compound, symmetry, case, functional, remark, result
CH3C(CH2)NCCH3/CoSi2(110) with mixed Co/Si termination, -, -, rev-vdW-DF2, the surface itself rearranges, "minimum bond length from adsorbed-species carbon to surface silicon 1.91 Å; minimum bond length from adsorbed-species nitrogen to surface cobalt 2.08 Å; longest C–C bond in the adsorbed species 1.52 Å; r_max(C–N), adsorbate-internal bonds 1.47 Å"
Ga vacancy with added 3 H near the interface of SiO2 on the polar faces of GaN, -, "interface 1 (SiO2 on Ga-polar GaN(0001)), 3.3 Å into the GaN", HISS, one site in one model; shallow levels aren't counted, thermodynamically stable charge state for EF at the GaN valence band maximum 1 e; lowest-energy charge state with the Fermi level at the GaN CBM 0.00 e
α-cristobalite SiO2(101) with a single-silanol density of 4.9 nm⁻², -, "reaction O-Al(OMe)2* + H2O → O-Al(OH)(OMe)* + MeOH (co-reactant's ligand exchange; following O-H* + Al(OMe)3 → O-Al(OMe)2* + MeOH; the grafted Al is bonded to one O and one OH of the surface), calculated in a cell of 1.63 square nanometers", HSE06-D3(BJ)//r2SCAN+rVV10 with a CCSD(T) cluster correction, r2SCAN+rVV10 missed its lab check on barriers, transition-state energy above the adsorbed reactants 0.44 eV; E(TS) − E(separated reactants) -0.46 eV; back-reaction barrier from the surface-bound products 0.23 eV
uncoated AlN(10-10) substrate, -, "ordered monolayer of the amine C12H27N (R-NH2 → RNH2*, R = dodecyl), 4.32 molecules/nm², 2 per cell", rev-vdW-DF2, "this kind of calculation missed its lab check; such tilts were far too large; protons moved, so the layer isn't quite the equation's product", average chain tilt angle with respect to the surface normal 41 °
bixbyite In2O3, Ia-3, "Sn on In's site next to a vacancy of O, on the In site with 6 O neighbours at a mean 2.19 Å, net spin 0 μB at charge +3 and 1 μB at charge +2", HISS, one charge is never the lowest (negative U); the pair isn't bound at some charges; such values missed their lab check, "E(q = +3, Req of q = +2) − E(q = +3, Req of q = +3) 0.82 eV; Huang–Rhys factor in charge state +3, starting from the geometry of charge state +2 25; effective harmonic phonon energy of the q = +3 potential energy curve in the +3/+2 configuration coordinate diagram 27 meV; effective harmonic phonon energy of the q = +2 potential energy curve in the +3/+2 configuration coordinate diagram 23 meV"
monoclinic HfO2, No. 14, "Ti_Hf-V_O pair, lowest formation energy configuration for each q", HSE06, not checked against measurements, "transition level ε(+2/+1) measured from the VBM 3.08 eV; shift per unit pressure of the (+2/+1) defect level measured from the valence band edge, ET − EV 9 meV/GPa; pressure coefficient of EC − ε(+2/+1) -8 meV/GPa"
amorphous In-Zn oxide (In:Zn = 1:3), -, "Zn atom (bonded to 4 O; 3.75 Å from the defect) at an O vacancy (charge +2; the missing O was bonded to 4 Zn; nearest metals Zn at 1.5 Å, Zn at 1.9 Å, Zn at 2.8 Å, Zn at 2.9 Å and Zn at 3.0 Å)", LAK on r2SCAN geometries, such values missed their lab check; a learned potential made the glass; includes a lasting rearrangement of the glass, ⁶⁷Zn NMR quadrupolar coupling parameter C_Q -14.1 MHz
HfZrO4, No. 7, "Mg_Hf-V_O pair, polar orthorhombic phase, Hf and Zr in alternate (001) planes, charge +1, spin 1/2, on the O site with 2 Hf and 1 Zr at a mean 2.11 Å, about C1 symmetry, nucleus: O with 2 Zr at 2.03 to 2.29 Å and 1 Hf at 2.11 Å, 2.55 Å from the atom with the most spin", PBEsol on HSE06 geometries, this charge is never the stable one, isotropic ¹⁷O HFCC -10.4 MHz; ¹⁷O dipolar hyperfine coupling T (A∥ = a_iso + 2T) -23.2 MHz; electric quadrupole interaction constant eQV_zz/h of O-17 1.92 MHz; local spin population from Voronoi analysis 0.148 electrons